Calculated properties

Crystal; Space group; Case; Theory; Remark; Result; experimental value
tetragonal InLiO2; P4_12_12; -; DFT (PBEsol); -; "elastic stiffness constant C13 53.54 GPa; elastic stiffness constant C33 107.8 GPa; elastic stiffness constant C44 23.65 GPa; Poisson's ratio νH in the Hill approximation 0.353; longitudinal sound speed in the polycrystalline material 4.506 km/s; shear sound speed (polycrystalline) 2.149 km/s"; -
body-centered tetragonal In; -; -; DFT (PBEsol); -; "elastic stiffness constant C13 43.52 GPa; elastic stiffness constant C33 50.37 GPa; elastic stiffness constant C44 13.44 GPa; Poisson's ratio νH in the Hill approximation 0.453; longitudinal sound speed in the polycrystalline material 2.603 km/s; shear sound speed (polycrystalline) 0.766 km/s"; C13 = 41.5 GPa (tetragonal, single crystal), C33 = 44.6 GPa (tetragonal, In type), C44 = 6.51 GPa (tetragonal, single crystal), Poisson's ratio = 0.45 (cast), longitudinal speed of sound = 2.56 km/s (polycrystal, 293 K), transverse speed of sound = 0.91 km/s
rhombohedral PbCaF4; R-3m; -; WC; -; "elastic stiffness constant C13 70.68 GPa; elastic stiffness constant C33 134.1 GPa; elastic stiffness constant C44 33.43 GPa; Poisson's ratio νH in the Hill approximation 0.356; longitudinal sound speed in the polycrystalline material 4.555 km/s; shear sound speed (polycrystalline) 2.156 km/s"; -
tetragonal Al2GaScN4; P4mm; -; DFT (PBE); -; "elastic stiffness constant C13 147.1 GPa; elastic stiffness constant C33 350.7 GPa; elastic stiffness constant C44 205.2 GPa; Poisson's ratio νH in the Hill approximation 0.203; longitudinal sound speed in the polycrystalline material 9.372 km/s; shear sound speed (polycrystalline) 5.722 km/s"; -
trigonal B2NP; P3m1; -; DFT (PBE); -; "elastic stiffness constant C13 55.85 GPa; elastic stiffness constant C33 642.1 GPa; elastic stiffness constant C44 166.1 GPa; Poisson's ratio νH in the Hill approximation 0.165; empirically estimated Vickers hardness 27.80 GPa; longitudinal sound speed in the polycrystalline material 12.13 km/s"; -
K4HF3; P4/mmm; -; PBE+D3; -; "elastic stiffness constant C13 10.98 GPa; elastic stiffness constant C33 52.13 GPa; elastic stiffness constant C44 10.77 GPa"; -
tetragonal ZnHf2; I4/mmm; -; DFT (PBE); -; "elastic stiffness constant C13 94.98 GPa; elastic stiffness constant C33 137.4 GPa; elastic stiffness constant C44 97.30 GPa; directionally averaged bare plasma frequency 4.248 eV; Drude plasma frequency for light polarized in the basal plane 4.621 eV; Drude plasma energy ħω_p along the c axis 3.382 eV"; -
Hf2IrAgSn2; R3m; -; DFT-LDA; -; "elastic stiffness constant C13 91.98 GPa; elastic stiffness constant C33 236.6 GPa; elastic stiffness constant C44 56.60 GPa; Poisson's ratio νH in the Hill approximation 0.306; longitudinal sound speed in the polycrystalline material 4.352 km/s; shear sound speed (polycrystalline) 2.302 km/s"; -
rhombohedral GaInS2; R3m; -; PBE+D3(BJ); -; "elastic stiffness constant C13 11.67 GPa; elastic stiffness constant C33 37.20 GPa; elastic stiffness constant C44 11.78 GPa; Poisson's ratio νH in the Hill approximation 0.241"; -
GaY2N3; P3m1; -; DFT (PBEsol); -; "elastic stiffness constant C13 86.62 GPa; elastic stiffness constant C33 237.6 GPa; elastic stiffness constant C44 15.97 GPa"; -
trigonal In3As2Sb; P3m1; -; DFT (PBEsol); doubtful; "elastic stiffness constant C13 29.10 GPa; elastic stiffness constant C33 94.48 GPa; elastic stiffness constant C44 21.08 GPa"; -
trigonal AlBNAs; P3m1; -; DFT-LDA; -; "elastic stiffness constant C13 49.89 GPa; elastic stiffness constant C33 358.0 GPa; elastic stiffness constant C44 73.10 GPa; Poisson's ratio νH in the Hill approximation 0.217; longitudinal sound speed in the polycrystalline material 8.285 km/s; shear sound speed (polycrystalline) 4.980 km/s"; -
Al4Bi2AsSb; P-42m; -; r2SCAN meta-GGA; -; "elastic stiffness constant C13 39.18 GPa; elastic stiffness constant C33 83.61 GPa; elastic stiffness constant C44 40.14 GPa; Poisson's ratio νH in the Hill approximation 0.255; longitudinal sound speed in the polycrystalline material 4.307 km/s; shear sound speed (polycrystalline) 2.470 km/s"; -
tetragonal InCuPb2; P4/mmm; -; DFT (PBEsol); -; "elastic stiffness constant C13 51.04 GPa; elastic stiffness constant C33 65.40 GPa; elastic stiffness constant C44 14.31 GPa; directionally averaged bare plasma frequency 8.027 eV; Drude plasma frequency for light polarized in the basal plane 7.832 eV; Drude plasma energy ħω_p along the c axis 8.404 eV"; -
tetragonal MoVC2; P4/mmm; -; DFT (PBE); -; "elastic stiffness constant C13 148.1 GPa; elastic stiffness constant C33 672.1 GPa; elastic stiffness constant C44 157.0 GPa; Poisson's ratio νH in the Hill approximation 0.247; longitudinal sound speed in the polycrystalline material 8.927 km/s; shear sound speed (polycrystalline) 5.176 km/s"; -
tetragonal NbZrCN; P4/mmm; -; rev-vdW-DF2; -; "elastic stiffness constant C13 100.4 GPa; elastic stiffness constant C33 664.7 GPa; elastic stiffness constant C44 152.1 GPa; Poisson's ratio νH in the Hill approximation 0.228; longitudinal sound speed in the polycrystalline material 8.303 km/s; shear sound speed (polycrystalline) 4.926 km/s"; -
trigonal Al2YInN4; P3m1; -; DFT (PBE); -; "elastic stiffness constant C13 92.41 GPa; elastic stiffness constant C33 271.1 GPa; elastic stiffness constant C44 23.64 GPa; Poisson's ratio νH in the Hill approximation 0.353; longitudinal sound speed in the polycrystalline material 6.516 km/s; shear sound speed (polycrystalline) 3.103 km/s"; -
rhombohedral NbTaLi2O6; R-3; -; DFT (PBEsol); -; "elastic stiffness constant C13 105.0 GPa; elastic stiffness constant C33 285.4 GPa; elastic stiffness constant C44 111.4 GPa; Poisson's ratio νH in the Hill approximation 0.227; longitudinal sound speed in the polycrystalline material 6.835 km/s; shear sound speed (polycrystalline) 4.062 km/s"; -
In2AlP3; P3m1; on the lattice of In2AlAs3; DFT (PBEsol); -; "elastic stiffness constant C13 14.53 GPa; elastic stiffness constant C33 100.3 GPa; elastic stiffness constant C44 30.32 GPa; Poisson's ratio νH in the Hill approximation 0.187; longitudinal sound speed in the polycrystalline material 4.894 km/s; shear sound speed (polycrystalline) 3.037 km/s"; -
trigonal WNbC; P3m1; -; DFT (PBEsol); -; "elastic stiffness constant C13 180.3 GPa; elastic stiffness constant C33 510.4 GPa; elastic stiffness constant C44 139.8 GPa; Poisson's ratio νH in the Hill approximation 0.262; longitudinal sound speed in the polycrystalline material 6.343 km/s; shear sound speed (polycrystalline) 3.601 km/s"; -
In3PAs2; P3m1; -; DFT-LDA; doubtful; "elastic stiffness constant C13 36.86 GPa; elastic stiffness constant C33 115.5 GPa; elastic stiffness constant C44 23.53 GPa"; -
trigonal GeBi3SbTe7; P3m1; -; rVV10; -; "elastic stiffness constant C13 25.12 GPa; elastic stiffness constant C33 47.02 GPa; elastic stiffness constant C44 28.75 GPa"; -
CaLiAs; P-62m; -; DFT (PBE); -; "elastic stiffness constant C13 23.29 GPa; elastic stiffness constant C33 107.3 GPa; elastic stiffness constant C44 42.25 GPa"; -
trigonal ZnCd2MgS4; P3m1; -; DFT (PBEsol); -; "elastic stiffness constant C13 44.71 GPa; elastic stiffness constant C33 111.1 GPa; elastic stiffness constant C44 16.13 GPa; Poisson's ratio νH in the Hill approximation 0.360; longitudinal sound speed in the polycrystalline material 4.705 km/s; shear sound speed (polycrystalline) 2.199 km/s"; -